Sr2MnO3Cl in P4/nmm, (100) surface plane, 3.9-Å-thick slab; r2SCAN+rVV10 (remark: doubtful: the result may have an error that comes from the set-up or the analysis); largest on-site spin moment: 3.288 Bohr magnetons
Ca2Pd3 in P4/mbm, (100) surface plane, 7.0-Å-thick slab; HSE; calculated E_g: 0.00 eV
D019 WCo3 in P63/mmc, Cd substituting for W, 1 in 6; GGA-PBEsol; a-axis length: 5.061 Å; cell length c: 4.067 Å; average of the 12 shortest interatomic distances from the doping site: 2.579 Å; relative change in volume per atom: 1.139 %
MnFe6Ga6 in Immm, neutral Mn-on-Ga antisite (6-fold site), 26-atom cell, from the pure elements; HSE (remark: doubtful: it includes the strain energy of another functional's geometry); E_f: 1.27 eV